| compound | symmetry | case | functional | remark | result |
|---|---|---|---|---|---|
| Zn4Te3Se | P-43m | Li on Zn's site | r2SCAN+rVV10 with HSE06 band edges | - | (0/1-) acceptor level above the valence band 0.08 eV; (0/1-) acceptor level below the conduction band 2.00 eV |
| Ca$_{2}$CuFeO$_{3}$S(001) | P4/nmm, no. 129 | a half layer of Cu termination above S | r2SCAN | - | scalar surface stress ½ Tr f (positive if tensile) -1.2 N/m |
| HgMg$_{3}$S$_{4}$ | P$\bar{4}$3m, no. 215 | Hg antisite on the Mg site, in the growth environment that most promotes this defect | r2SCAN with HSE06 band edges | - | formation energy with the Fermi level at midgap 0.08 eV |
| AgAsBa | P6$_{3}$/mmc, no. 194 | Ba antisite on the Ag site, in the growth environment that most promotes this defect | r2SCAN+rVV10 with HSE06 band edges | - | formation energy at the VBM for charge state +1 1.75 eV; formation energy at the VBM for charge state 0 2.43 eV |
| Mg$_{2}$SSe | R$\bar{3}$m, no. 166 | Cl replacing S | r2SCAN with HSE06 band edges | - | (1+/0) donor level above the valence band 2.88 eV; (1+/0) donor level below the conduction band 0.02 eV |
| Ge$_{2}$N$_{2}$O | Cmc2$_{1}$, no. 36 | Ge vacancy defect | r2SCAN with HSE06 band edges | further charges may be stable | E$_{ZPL}$ (electron capture, initial charge +1) 2.91 eV; Franck-Condon shift d$_{FC}$ for capture of an electron by a center of charge +1 1.58 eV; luminescence band maximum for radiative capture of an electron by the defect with charge +1 1.34 eV; PL band width W(300 K) for electron capture by the +1 state 0.75 eV |
| Y2Hf2O5Se2 | I4/mmm | F on O's site, site 8g at 0 0.5 0.1 | HSE06 | - | (1+/1-) transition level above the valence band 2.49 eV; (1+/1-) transition level below the conduction band 0.61 eV |
| TiW$_{7}$(211) | Im$\bar{3}$m, no. 229 | TiW$_{3}$ termination above 4 W | r2SCAN | - | work function 4.09 eV |
| HfO$_{2}$ (hafnia) | Pca2$_{1}$, no. 29 | Sr-H pair (Sr$_{\mathrm{Hf}}$–H$_{\mathrm{i}}$) | HSE06 | the host may rearrange around Sr_Hf–H_i(+2); the host may rearrange around Sr_Hf–H_i(+1) | (2+/1+) double donor level above the valence band 0.57 eV; (2+/1+) double donor level below the conduction band 5.51 eV |
| S$_{3}$SnSr | Pnma, no. 62 | Sn self-interstitial, in the growth environment that most promotes this defect | r2SCAN with HSE06 band edges | further charges may be stable | formation energy at the VBM for charge state +4 0.06 eV; formation energy at the VBM for charge state +3 0.41 eV; formation energy at the VBM for charge state +2 0.82 eV; formation energy at the VBM for charge state +1 2.05 eV; formation energy at the VBM for charge state 0 3.46 eV |
| Bi$_{2}$Mg$_{4}$O$_{9}$ | P$\bar{3}$c1, no. 165 | Sn replacing Bi, equilibrated with the crystal's decomposition phases | r2SCAN with HSE06 band edges | further charges may be stable | formation energy at the VBM for charge state +1 1.89 eV; formation energy at the VBM for charge state 0 1.67 eV; formation energy at the VBM for charge state -1 2.91 eV |
| Sr4Hf3SnO12 | P-1 | Sr vacancy, site 2i at 0.5 0.03 0.25 | r2SCAN with HSE06 band edges | further charges may be stable | E$_{ZPL}$ (electron capture, initial charge -1) 4.74 eV; Franck-Condon shift d$_{FC}$ for capture of an electron by a center of charge -1 1.18 eV; mean energy of the phonons coupled to electron capture by a center of charge -1 49 meV; lower limit of the Huang-Rhys parameter for electron capture at q = -1 24.2; classical barrier for nonradiative electron capture in the -1 charge state 2.69 eV; luminescence band maximum for radiative capture of an electron by the defect with charge -1 3.56 eV |
| Ag3BiCd2O6 | C2/m | Sn on Bi's site, in equilibrium with the phases into which the crystal would decompose | r2SCAN with HSE06 band edges | - | formation energy with the Fermi level at midgap 1.20 eV |
| Pd(AsF6)2 | P-1 | (01-2) surface, ending in 2 F over 4 F, from the bulk band edges | r2SCAN+rVV10 | - | ionization potential (IP) 9.95 eV |
| Hg$_{3}$MgS$_{4}$ | P$\bar{4}$3m, no. 215 | Al replacing Mg, in the growth environment that most promotes this defect | r2SCAN+rVV10 with HSE06 band edges | further charges may be stable | formation energy at the VBM for charge state +1 -1.32 eV; formation energy at the VBM for charge state 0 0.04 eV |
| Pt3B | Imm2 | (010) surface, ending in Pt over PtB | r2SCAN | - | scalar surface stress ½ Tr f (positive if tensile) 2.3 N/m |
| BiO$_{6}$ScTe(10$\bar{1}$2) | P$\bar{3}$1c, no. 163 | O termination above O and O, from the bulk band edges | r2SCAN | - | ionization potential (IP) 6.74 eV |
| Cd$_{4}$S$_{3}$Se | R3m, no. 160 | S antisite on the Se site, in the growth environment that most promotes this defect | r2SCAN+rVV10 with HSE06 band edges | - | formation energy with the Fermi level at midgap -0.07 eV |
| Ba3P2S8 | P-3m1 | (10-10) surface, ending in half a plane of Ba over 2 S | r2SCAN+rVV10 | - | change in distance of the outermost Ba atoms from the slab midplane on relaxation -0.80 Å |
| As$_{3}$La$_{6}$PS$_{2}$(001) | C2/m, no. 12 | a half layer of As termination above La and S | r2SCAN+rVV10 | - | scalar surface stress ½ Tr f (positive if tensile) 0.2 N/m |
| Bi$_{2}$Ti(001) | Fddd, no. 70 | a half layer of Bi termination above Bi | r2SCAN | - | work function 4.53 eV |
| AgHg2AlS4 | I-42m | Al on Hg's site | HSE06 | - | (1+/0) donor level above the valence band 1.57 eV; (1+/0) donor level below the conduction band 0.00 eV |
| N$_{6}$Sr$_{5}$Ti$_{2}$ | C2/c, no. 15 | Tm replacing Sr, 8f site, fractional coordinates 0.16, 0.38, 0.72 | r2SCAN with HSE06 band edges | further charges may be stable | number of unpaired electrons outside 4f shells in charge state +1 0.00; number of unpaired electrons outside 4f shells in charge state 0 1 |
| Ba2LaNbO6 | C2/m | O vacancy, site 4i at 0.27 0 0.2, in the growth that favours it most | r2SCAN with HSE06 band edges | further charges may be stable | formation energy at the VBM for charge state +2 -6.54 eV; formation energy at the VBM for charge state +1 -2.81 eV; formation energy at the VBM for charge state 0 1.54 eV |
| Al$_{2}$EuGe(001) | Pnma, no. 62 | Al termination above EuGe | r2SCAN | - | work function 3.84 eV |
| Al$_{7}$InN$_{8}$ | Cm, no. 8 | Dy replacing In | HSE06 | 4f levels left out | (1+/0) donor level above the valence band 0.32 eV; (1+/0) donor level below the conduction band 4.23 eV |
| Ge | - | Cu migration by the interstitial mechanism, diamond-cubic, charge +1 | RPA+ on HSE06's orbitals | The lowest form's or the saddle's largest moves, in the smaller cell and then in HSE06, add up to over 0.8 Å, so HSE06's value is less sure; In this method r2SCAN's two structures are level within 0.03 eV, so they probably aren't its own minimum and saddle, and its own barrier may be higher; The program warned of gap_may_close | 3D migration barrier 0.00 eV |
| Bi$_{2}$Se$_{5}$Sn$_{2}$ | P$\bar{3}$m1, no. 164 | - | HSE06 | - | calculated monolayer bandgap E$_{g}$ 0.65 eV |
| Ca$_{5}$Ga$_{2}$Sb$_{6}$ | Pbam, no. 55 | Te replacing Sb, Wyck. 4h, x/a = 0.16, y/b = 0.09, z/c = 0.5 | DD-RSH-CAM | - | (1+/0) donor level above the valence band 0.33 eV; (1+/0) donor level below the conduction band 0.01 eV |
| cubic zinc telluride | - | Te vacancy defect | HSE06 | v_Te can rearrange into a lower defect | total magnetic moment in charge state +2 0 μ_B; total magnetic moment in charge state 0 0 μ_B |
| GaNbO$_{6}$Sr$_{2}$ | I4/m, no. 87 | O vacancy defect, 4e site (0, 0, 0.25) | r2SCAN with HSE06 band edges | further charges may be stable | number of unpaired electrons per defect of charge +2 0.00; number of unpaired electrons per defect of charge 0 0.00; number of unpaired electrons per defect of charge -1 1; number of unpaired electrons per defect of charge -2 2 |
| Ag$_{2}$AlInTe$_{4}$ | I$\bar{4}$, no. 82 | Mg replacing Al, in the growth environment that most promotes this defect | r2SCAN+rVV10 with HSE06 band edges | - | formation energy with the Fermi level at midgap 0.21 eV |